Compound	Symmetry	Functional	G-modulus [GPa]	Modulus of elasticity [GPa]
Hg2MoO3(SeO3)	Pbcm, no. 57	r²SCAN	23	61